Calculated properties

* aqueous species Ba(C6H5O7)(OH)(H2O)6²⁻, distorted bicapped square antiprismatic, singlet, ligand bound by 1 alcohol OH and 2 carboxyl O, protonated at coordinated alcohol O; ligand, in any protonation state: citrate: ωB97M-V/SMD//B3LYP-D4 with no outer waters HOMO eigenvalue -9.369 eV, LUMO energy (may be a diffuse state) 0.457 eV, continuum solvation energy -841.6 kJ mol⁻¹, dipole moment about the center of mass 30.64 D
* GaN(10-10) surface passivated with one fluorine atom on every top-layer gallium and one hydrogen atom on every top-layer nitrogen, etch step *NH + HCl(g) → Cl (on 1 Ga) + *NH-H (HCl splitting its H-Cl bond), 0.99 nm² cell: r2SCAN+rVV10 (remark: the product has a lower form; charges from the smooth valence density) q_Bader summed over the atoms from the gas (adsorbed product state) -0.09 e
* cubic yttrium(III) oxide, F_O–F_O center, charge -1, spin 1/2, about C1 symmetry, nucleus: Y with 6 O at 2.25 to 2.37 Å, 3.65 Å from the atom with the most spin: DD-PBE0 on HSE06 geometries (remark: hardly checked against measurements for such a metal; the orbital term is left out, and may be large; the isotropic part lacks core polarization) isotropic part of the ⁸⁹Y hyperfine tensor -18.9 MHz, anisotropic ⁸⁹Y hyperfine parameter b (A∥ = a + 2b) -3.09 MHz
* a-HfO2 (6.7 OH/nm²), Ta atom (bonded to 5 N, and to O of the surface) of intact adsorbed Ta(NMe2)5, coverage 0.84 per nm²: r2SCAN+rVV10 (remark: one small patch, and a learned potential made the glass; a bond of the surface opens) d_min(Ta–N) 2.02 Å, longest Ta–N bond length 2.34 Å, adsorbate–substrate bond distance d(Ta–O) 2.05 Å, height above the topmost non-hydrogen atom of the adsorbate-free surface 1.9 Å
* a-InGaZnO (In:Ga:Zn = 3:2:1), Ga atom (bonded to 4 O and 1 H; to 4 O without the defect; 1.78 Å from the defect) at an O vacancy holding two H (charge +2; as one H on metal and a hydroxyl; the missing O was bonded to 1 In, 1 Ga and 1 Zn; nearest metals Zn at 1.9 Å, Ga at 1.9 Å, In at 2.3 Å, Ga at 3.3 Å and In at 3.7 Å): HSE06 on r2SCAN geometries (remark: such values missed their lab check; a learned potential made the glass) C_Q (e²qQ/h) of ⁷¹Ga 17.7 MHz
* indium gallium oxide (amorphous, 1 In per 2 Ga), defect-free, quenched sample 8: HSE06 ΔSCF on r2SCAN geometries (remark: such values missed their lab check; a learned potential made the glass) change in mean BE(O 1s) − mean BE(In 3d) vs. crystalline In2O3 0.20 eV, shift in mean XPS binding energy difference (O 1s − Ga 2p), referenced to crystalline β-phase Ga2O3 -0.11 eV
* second transition state in the aqueous cleavage of the Si-Si bond of SiH2(NH2)-SiH3 (a cluster model of silicon-rich nitride) by water, 3 further explicit waters, in pure water, associative path; at this point: Si-Si breaks: B3LYP-D4/C-PCM silicon–silicon separation along the bond to the leaving group 3.666 Å, magnitude of the unstable-mode frequency 54 1/cm
* Ni in Fm-3m, in tension along [100], other stresses relaxed: DFT (PBEsol) spacing of the Ni-Ni neighbours stretched most by the load at 12.5% strain in tension 2.570 Å
* gaseous V(SiMe3)Cl3, name: trichloro(trimethylsilyl)vanadium: ωB97M-V//ωB97X-D3(BJ) contribution of vanadium 3d atomic orbitals to the molecular orbital holding the excess electron in the relaxed anion 84 %, contribution of chlorine 3p atomic orbitals to the molecular orbital holding the excess electron in the relaxed anion 14 %, excess-electron orbital RMS radius (optimised anion) 1.2 Å
* the aqueous cleavage of the Hf-O bond of Hf(OH)3-OTi(OH)3 (a cluster model of doped or mixed HfO2) by HCl, 3 further explicit waters, etchant at 1 mol/L, its parts already together, an alternative to the lowest path found, a path on which the metal first binds the new group: r2SCAN-D4/SMD//B3LYP-D4 (remark: this method missed its lab check; the metal has fewer neighbors than in many solids, so may react far more easily than its film; the metal may hold too few waters; ωB97M-V's barriers on metals are below measured ones; forms with a further bridge, which can be much lower, were left out) overall free-energy barrier ΔG‡ (25 °C, largest climb from the reactants or any earlier minimum) 67.4 kJ mol⁻¹
* beta-Ga2O3 in C2/m, Be on Ga's site, tetrahedral Ga site, charge +1, no free-carrier scattering, 1e20 defects/cm³: r2SCAN + T-matrix and Boltzmann transport (remark: this method missed its lab check on dopants that give free carriers; the defect's scattering is probably a little low; the longest shear waves are probably too slow) average phonon-defect relaxation rate 1/τ at 1 THz, force-constant change only 1.2 ns⁻¹
* the reaction ScCp2Cl* → ScCpCl* + (Cp)* on Al/Sc-terminated Al3Sc(111) precovered with 10.3 Sc per nm², 2.03 nm² cell: harmonic transition-state theory on optB88-vdW//rev-vdW-DF2 (remark: the same calculation in rev-vdW-DF2 missed its lab check on clean surfaces' barriers; the program warned about an electronic state; an adsorbed state may be short-lived; it may split as it lands; DFT didn't follow the whole path; may be too fast, as any rise to the separated fragments isn't counted) log10 k_fwd (s⁻¹) at 200 °C 9.6, log10 k_fwd (s⁻¹) at 300 °C 10.3, log10 k_fwd (s⁻¹) at 400 °C 10.7
* hydrolytic cleavage of the Si-O linkage of Si(C2H5)(OH)2-OSiH3 by water, assisted by H3PO4(aq) (cluster model, low-k film or silane monolayer), 3 further explicit waters, etchant at 1 mol/L, associative path: LC-ωPBE-D3(BJ)/SMD//B3LYP-D4 (remark: this method missed its lab check) relative free energy of the product complex (PC) at 25 °C, with the sum of the isolated reactants set to zero 38.0 kJ mol⁻¹
* zinc(II) oxide, In_Zn–V_Zn center, net spin 2 μB at charge +1 and 1 μB at charge 0: HISS (remark: this method missed its lab check) (+/0) thermodynamic transition level above the valence band edge 0.97 eV, (+/0) thermodynamic transition level below the conduction band edge 2.49 eV
* a-InGaZnO (In:Ga:Zn = 2:1:3), mean spectrum of 8 random O atoms, defect-free, quenched sample 6, 1 eV broadening, energy scale calibrated to ZnO's measured peak: r2SCAN with half a core hole (remark: not checked against measurements; a learned potential made the glass) σ_peak (O K-edge absorption, 1st of 2 peaks) 0.92 Mb, σ_peak (O K-edge, 2nd of 2 peaks) 0.97 Mb
* silicon dioxide in #136, rutile-type structure, in tension along [110], other stresses relaxed: r2SCAN meta-GGA (remark: on a k-mesh that may miss the band edges) theoretical E_gap (tensile strain = 0%) 6.51 eV, theoretical E_gap (tensile strain = 1%) 6.41 eV, theoretical E_gap (tensile strain = 2.5%) 6.26 eV
* ScF3(100) slab at its fivefold-coordinated site, reaction Sc* + 3 F* + 2 SiI4(g) → Sc vacancy + ScFI2(g) + 2 SiFI3(g) at a top Sc atom (originally bonded to 5 F), 1.62 nm² cell: r2SCAN+rVV10 (remark: this method missed its lab check on which materials etch; includes a rearrangement of the surface; the vacancy's form may be peculiar to r2SCAN+rVV10) ΔE_overall per atom removed 4.64 eV
* substrate-free ZrO2 film 6 cation layers thick, cut parallel to the (-111) plane of the monoclinic P21/c crystal, 2×1 cell, bare, doped with 2 Y for Zr and 1 O vacancy per 89 Å² cell, dopants in the outermost cation layer: r2SCAN+rVV10 (remark: not checked against measurements) mean effective coordination number (ECoN) of Y 5.4, avg. bond length (Y) 2.256 Å, average Bader effective charge of Y 2.24 e, smallest yttrium–yttrium spacing 3.93 Å, min. V_O–Y spacing 2.20 Å, average change in the vectors between bonded atoms far from any dopant 0.00 Å
* indium gallium oxide (amorphous, 1 In per 1 Ga), O atom (bonded to 2 In and 1 Ga; to 2 In and 2 Ga without the defect; 2.87 Å from the defect) at an O vacancy holding one H (charge -1; as H on metal; the missing O was bonded to 4 In; nearest metals In at 2.0 Å, In at 2.1 Å, In at 2.3 Å, In at 2.4 Å and In at 3.8 Å): HSE06 on r2SCAN geometries (remark: such values missed their lab check; a learned potential made the glass; it may ionize in a larger cell; metals trap two of the electrons, and in HSE06 such forms are almost never as stable as charge +1) ¹⁷O C_Q 2.88 MHz
* Si in Fd-3m, interstitial Be at the 30° Shockley partial, Burgers vector 1/6⟨112⟩, line along ⟨110⟩, glide plane (111), core structure: glide set, with its core atoms paired along the line, one defect per 15.4 Å of line: r2SCAN meta-GGA shortest interatomic distance to Be at the core in charge state 0 2.15 Å, Löwdin Q(Be), core site, charge state 0 1.33 e, distance of the lowest-energy site from the dislocation core centre, charge state 0 0.9 Å, ΔV/V (Voronoi) of its most favorable site in the clean core (q = 0) 1.1 %
* AlH(CH3) adsorbate on Al-terminated Al3Ti(110) bearing 17.9 Ti atoms nm⁻², 1.4 nm² cell: optB88-vdW//rev-vdW-DF2 (remark: the same calculation in rev-vdW-DF2 missed its lab check on clean surfaces; the program warned about an electronic state) reaction energy for formation from Al(s) and CH4(g) -2.32 eV, adsorption energy penalty vs. the clean surface (positive = weaker binding) -2.06 eV
* aqueous cleavage of the Si-N bond of Si(SiH3)2(NH2)-NHSiH3 (a cluster model of silicon-rich nitride) by F⁻, 3 further explicit waters, etchant at 1 mol/L, associative path: r2SCAN-D4/SMD//B3LYP-D4 (remark: this method missed its lab check; no saddle was found, so a constrained structure stands in for it) ΔG(TS3, Si–N cleavage) vs. separated reactants at 25 °C 70.7 kJ mol⁻¹
* α-Al2O3 in R-3c, Ca on Al's site next to interstitial H, charge -1, spin 1/2, about C1 symmetry: HSE06 hybrid DFT (remark: this charge is never the stable one) combined contribution of all aluminum atoms to the net spin magnetisation 0.02 electrons, combined contribution of all calcium atoms to the net spin magnetisation 0.00 electrons, combined contribution of all hydrogen atoms to the net spin magnetisation 0.66 electrons, combined contribution of all oxygen atoms to the net spin magnetisation 0.32 electrons
* AlAs in F-43m, Zn on Al's site at the As core of the 30° Shockley partial, Burgers vector 1/6⟨112⟩, line along ⟨110⟩, glide plane (111), core structure: glide set, with its core atoms paired along the line, one defect per 16.1 Å of line: r2SCAN meta-GGA shortest interatomic distance to Zn at the core in charge state -1 2.46 Å, Löwdin Q(Zn), core site, charge state -1 1.25 e, distance of the lowest-energy site from the dislocation core centre, charge state -1 1.9 Å, ΔV/V (Voronoi) of its most favorable site in the clean core (q = -1) 7.8 %
* CH3CH2NHCH3* on Co/Si-terminated CoSi2(110): detailed balance with unit sticking on optB88-vdW//rev-vdW-DF2 (remark: the same calculation in rev-vdW-DF2 missed its lab check on binding energies) log10 k_des (s⁻¹) at 200 °C 4.5, log10 k_des (s⁻¹) at 300 °C 6.6, log10 k_des (s⁻¹) at 400 °C 8.1
* amorphous In2O3, In atom (bonded to 6 O; to 5 O without the defect; 3.45 Å from the defect) at an O vacancy (charge +2; the missing O was bonded to 3 In; nearest metals In at 2.2 Å, In at 2.3 Å, In at 2.4 Å, In at 3.1 Å and In at 3.2 Å): LAK on r2SCAN geometries (remark: such values missed their lab check, which had only other elements; a learned potential made the glass) C_Q(¹¹⁵In) 253 MHz
* solid Sc(C12H24N3)3 (C12H24N3 has SMILES CC(C)N=C([N-]C(C)C)N1CCCCC1), molecular crystal, space group P-1, 2 formula units per primitive cell, hypothetical packing copied from the Ce analogue: rev-vdW-DF2 (remark: this method missed its lab check on differences between like compounds; this functional's sublimation energies depend on the pseudopotentials) sublimation energy at 0 K without ZPE 178.4 kJ mol⁻¹, estimated sublimation enthalpy ΔH_sub at 298 K (static ΔE_sub − 2RT) 173.4 kJ mol⁻¹, crystal dissociation energy into unrelaxed monomers 190.6 kJ mol⁻¹, conformational energy change from the in-crystal to the relaxed gas-phase geometry -12.2 kJ mol⁻¹
* wurtzite BeO in P63mc, Pd on Be's site: r2SCAN meta-GGA (remark: this charge state isn't settled) d_min(Pd–O), q = -1 2.05 Å, off-center displacement of Pd (charge state -1) 0.06 Å, d_min(Pd–O), q = -2 2.07 Å, off-center displacement of Pd (charge state -2) 0.16 Å, d_min(Pd–O), q = -4 2.17 Å, off-center displacement of Pd (charge state -4) 0.06 Å
* otherwise clean GaN(10-10), reaction NH3(g) + CH3* → NH2* + CH4(g) (exchange with a surface group; the molecule's H atom bonds to the surface group's C atom, and the rest of the molecule stays on the surface) at a surface Sc atom next to N, a neighbouring N bears H, 1.32 nm² cell: r2SCAN+rVV10 (remark: not checked against measurements) ΔE‡ (from the adsorbed state) 0.43 eV, transition state energy with respect to the isolated reactants -1.32 eV, reverse barrier from the adsorbed products 1.06 eV
* cubic lanthanum(III) oxide in #206, Ta_La, on the 24d site with 6 O neighbours at a mean 2.45 Å: r2SCAN meta-GGA (remark: the spin is unsure) no. of unpaired electrons for defect charge +1 1
* F-covered Cu(100) at a coverage of 1.0 F atoms/nm², starting from the clean surface, reaction F(g) → F(surface), 1.01 nm² cell: r2SCAN+rVV10 (remark: this method missed its lab check) average ΔE of reaction over the coverage range from zero to the present coverage -4.17 eV
* Rh interstitial in a-SiBCN with 8% H, charge +1, mean over cells: r2SCAN meta-GGA (remark: not checked against measurements; the glass is a bond-switching model; the guest binds to a flaw of the glass in some cells; charge or spin leaves the guest in some cells; an electronic state is unsure; a saddle is unconfirmed) activation barrier for moving 10 Å from the ground-state site 3.26 eV